Simulation summary

We ran DFT-HSE06 on Cu3PSe2S2 [No. 31] (carriers: electrons) and found that its minimum direct CB1–CB2 splitting near the conduction band bottom (HSE06, SOC neglected, up to 5 eV) is 0.06 eV.
When Na2BeSe2 [No. 72] is calculated with r2SCAN+rVV10, the magnetization M is 0.0 μ_B/atom.
When the (100) surface of tetragonal zircon BiVO4 [I41/amd] is calculated with DFT-r2SCAN, the semilocal EA is 4.69 eV and the semilocal ionisation potential IP = E_vac − E_V is 7.67 eV.
When Co5Sn7 [No. 107] is calculated with DFT-r2SCAN, the D_calc is 8.78 g/cm3, the formation energy with respect to competing phases is 84 meV/atom, the cohesive energy (E_coh) is 3.75 eV per atom and the Fermi-level density of states is 0.41 per eV per atom.
We ran DFT-HSE06 on Zn5SeS4 [No. 119] and found that its V/N is 21 Å³ per atom.
We ran DFT-HSE06 on Cs2VSe3 [No. 63] and found that its theoretical bandgap is 1.4 eV.
When Si2Se [No. 63] is calculated with QSGW with the vertex, the vertex-corrected QSGW band gap is 0.90 eV and the minimum vertical gap E_g,dir at the vertex-corrected QSGW level is 0.90 eV.
When a (111)-oriented Ti5Al2Sn surface [No. 69] is calculated with DFT-r2SCAN, the specific surface energy is 1.7 J/m2.